Calculated properties

| Compound | Space group | Functional | Remark | Net moment [μB per atom] |
|---|---|---|---|---|
| Sr<sub>2</sub>As<sub>2</sub>Te | #139 | DFT-PBE | - | 0.00 |
| LaCuTc<sub>2</sub>O<sub>6</sub> | #155 | r2SCAN+rVV10 | - | 0.00 |
| FeCoNiGe | Pmn21 | DFT-r2SCAN | - | 0.00 |
| YPt<sub>2</sub>Al | #225 | DFT-PBE | - | 0.00 |
| CaMgF<sub>4</sub> | #15 | DFT-r2SCAN | - | 0.00 |
| Li<sub>2</sub>PdO<sub>2</sub> | #71 | r2SCANh | - | 0.00 |
| Na<sub>2</sub>Pd<sub>2</sub>O<sub>3</sub> | #11 | DFT-r2SCAN | - | 0.00 |
| RbSmS<sub>2</sub> | #166 | r2SCAN+rVV10 | 4f moments left out | 0.00 |
| MgMnO<sub>2</sub>(OH)<sub>2</sub> | #43 | PBE+U | - | 0.38 |
| RbCu3S2 | P-3m1 | DFT-PBE | - | 0.00 |
| CsAlCl<sub>4</sub> | #82 | DFT-r2SCAN | - | 0.00 |
| Na<sub>4</sub>Au<sub>3</sub> | #191 | DFT-r2SCAN | - | 0.00 |
| NaNbOBr4 | P1 | rev-vdW-DF2 | - | 0.00 |
| Mo<sub>2</sub>O<sub>3</sub> | #167 | r2SCAN+U+rVV10 | - | 0.00 |
| LiFe<sub>3</sub>O<sub>4</sub> | #12 | r2SCAN+U | - | 0.00 |
| Pb<sub>2</sub>Lu<sub>2</sub>O<sub>7</sub> | #227 | DFT-r2SCAN | - | 0.00 |
| Fe<sub>2</sub>TiCl<sub>6</sub> | #12 | r2SCAN+U+rVV10 | - | 0.00 |
| RbCoF<sub>4</sub> | #14 | r2SCAN+U | - | 0.00 |
| Gd<sub>2</sub>Zr<sub>2</sub>N<sub>3</sub> | #12 | DFT-r2SCAN | - | 0.00 |
| NiInCl<sub>3</sub> | #140 | r2SCAN+U+rVV10 | - | 0.00 |
| CoFe2Se4 | I-42m | r2SCAN+rVV10 | - | 0.43 |
| HgCoGeS<sub>4</sub> | #121 | DFT-r2SCAN | - | 0.00 |
| CaBiO<sub>2</sub>I | #63 | r2SCANh | - | 0.00 |
| ScVSi | #129 | DFT-PBE | - | 0.14 |
| Ba<sub>2</sub>ThO<sub>4</sub> | #55 | r2SCAN+rVV10 | - | 0.00 |
| RaCdSnTe<sub>4</sub> | #82 | DFT-r2SCAN | - | 0.00 |
| TiRu<sub>3</sub>Os<sub>2</sub>Al<sub>4</sub> | #123 | DFT-r2SCAN | - | 0.00 |
| Sc<sub>6</sub>FeZn<sub>2</sub> | #139 | DFT-PBEsol | the magnetic order is undecided | 0.04 |
| KAu<sub>2</sub>Zn<sub>2</sub>Ga | #65 | DFT-r2SCAN | - | 0.00 |
| TlAuSe<sub>3</sub> | #15 | r2SCAN+rVV10 | - | 0.00 |
| Fe<sub>5</sub>Co<sub>2</sub>Si | #225 | DFT-r2SCAN | - | 2.02 |
| Li<sub>8</sub>GeO<sub>6</sub> | #185 | DFT-r2SCAN | - | 0.00 |